Computed values

monoclinic Sc2Ru3Al2 (space group No. 12) / DFT-r2SCAN / 3d orbital population per Sc atom (occupied states) 1.8 / DOS-weighted average of E − EF over occupied Sc 3d states -2.11 eV / 4d orbital population per Ru atom (occupied states) 7.5 / DOS-weighted average of E − EF over occupied Ru 4d states -2.28 eV / 3p orbital population per Al atom (occupied states) 2.2 / DOS-weighted average of E − EF over occupied Al 3p states -3.38 eV
orthorhombic Bi3Sb (space group No. 25) / r2SCAN+rVV10 / D(EF) with spin-orbit interaction 0.07 per eV per atom
NiAgIn (space group Cmcm) / DFT-r2SCAN / imaginary part of the interband dielectric function at 3 eV 12 / imaginary part of the interband dielectric function at 5 eV 7.9
orthorhombic RbPt2F11 (space group No. 72) / DFT-r2SCAN / magnitude of ms(Pt) with SOC 0.29 μ_B
tetragonal LaIr4In2Ge4 (space group No. 121) / DFT-r2SCAN / Vzz(La) 5.93 ×10²¹ V/m² / EFG asymmetry parameter η at the La site 0.00 / La NQCC (absolute value) 29.5 MHz / position of the highest-frequency peak in the lanthanum NQR spectrum 6.33 MHz / Vzz(In) 22.5 ×10²¹ V/m² / EFG asymmetry parameter η at the In site 0.82
tetragonal UIrGa5 (space group No. 123) / DFT-r2SCAN / reflectance at a wavelength of 450 nm 46 % / reflectance at a wavelength of 550 nm 50 % / reflectance at a wavelength of 633 nm 55 % / reflectance at a wavelength of 650 nm 55 %
Mg6AgGa5 (space group Cmmm) / DFT-r2SCAN (remark: metallic, and in good metals electrons carry most of the heat) / K/G 2.26 / longitudinal speed of sound 4.48 km s⁻¹ / speed of sound (transverse waves) 2.36 km s⁻¹ / Debye-averaged speed of sound 2.64 km s⁻¹ / T_Debye 298 K / κ_min 0.74 W m⁻¹ K⁻¹
tetragonal VCrCo2 (space group No. 123) / DFT-r2SCAN / saturation magnetic polarisation Js 1.21 T / spin polarisation at the Fermi level 72 %